DFT results

orthorhombic AgAs<sub>2</sub>Sm (Pnma) by r²SCAN (remark: 4f moments left out) -> net moment 0.0 μB/atom
hexagonal SmTlZn (P6<sub>3</sub>/mmc) by r²SCAN (remark: 4f moments left out) -> net moment 0.0 μB/atom
cubic AuBaSbSr (F-43m) by GGA-PBE -> net moment 0.0 μB/atom
tetragonal CaK<sub>2</sub>O<sub>4</sub>Sn (I-4) by r²SCAN -> net moment 0.0 μB/atom
trigonal As<sub>2</sub>Be<sub>2</sub>Cd (P-3m1) by HSE -> net moment 0.0 μB/atom
Tl3Bi2Mn2Cl13 (P1) by r²SCAN (remark: the magnetic order is undecided) -> net moment 0.0 μB/atom
YC4 (Pbam) by GGA-PBE -> net moment 0.0 μB/atom
KV2Br6 (R3) by r²SCAN+U -> net moment 0.6 μB/atom
AgMgAlF6 (P42/mmc) by r²SCAN -> net moment 0.0 μB/atom
corundum (alumina) by GGA-PBE -> net moment 0.0 μB/atom
monoclinic As<sub>2</sub>O<sub>7</sub>Th (C2/c) by GGA-PBE -> net moment 0.0 μB/atom
monoclinic CoFeLi<sub>4</sub>O<sub>6</sub> (Cm) by r²SCAN -> net moment 0.0 μB/atom
tetragonal GaO<sub>8</sub>Zr<sub>5</sub> (P-4m2) by GGA-PBE -> net moment 0.0 μB/atom
orthorhombic MnPd<sub>2</sub> (Immm) by r²SCAN -> net moment 0.0 μB/atom
tetragonal Cu<sub>2</sub>Ga<sub>3</sub>Mn<sub>3</sub>Ni<sub>8</sub> (P4/mmm) by r²SCAN -> net moment 0.9 μB/atom
hexagonal As<sub>3</sub>Cu<sub>2</sub>PtSr<sub>3</sub> (P-62m) by r²SCAN+rVV10 -> net moment 0.0 μB/atom